DFT results

compound & symmetry & system & functional & result & lab value \\
\hline
Ni₂Fe₃ & No. 69 & +0.5% biaxial strain in the (001) plane & LDA (VWN) & density of states within about 0.2 eV of the Fermi level 1.152 states/eV per atom; spin polarisation near the Fermi level -6.26 %; largest spin moment on one atom 2.322 μB & unstrained Fe0.6Ni0.4 (alloy, Fm-3m): ordered moment 2.44 μB (polycrystal, for Fe, 298 K, disordered, neutron scattering) \\
CoPtB₂ & No. 119 & - & LDA & density of states within about 0.2 eV of the Fermi level 0.269 states/eV per atom & - \\
hcp yttrium & - & -0.75% uniaxial strain along [11-20] & LDA & density of states within about 0.2 eV of the Fermi level 1.903 states/eV per atom; mean Fermi velocity 2.598 10⁵ m/s; energy relative to the unstrained cell 0.327 meV/atom; uniaxial stress, positive in tension -0.491 GPa & - \\
Ge₂Ga₂Te₅ & No. 164 & - & LDA & density of states within about 0.2 eV of the Fermi level 0.353 states/eV per atom & - \\
Al₄CoIr & No. 65 & -0.75% uniaxial strain along [100] & AM05 & density of states within about 0.2 eV of the Fermi level 0.431 states/eV per atom & - \\
MoNb₃O₆ & No. 146 & - & r2SCAN+rVV10 & density of states within about 0.2 eV of the Fermi level 0.605 states/eV per atom & - \\
Ag₃Ni₃Sb₂ & No. 99 & - & PBEsol & density of states within about 0.2 eV of the Fermi level 0.725 states/eV per atom & - \\
GeSiCSn & R3m & -2% uniaxial strain along [0001] & rSCAN & density of states within about 0.2 eV of the Fermi level 0.020 states/eV per atom & - \\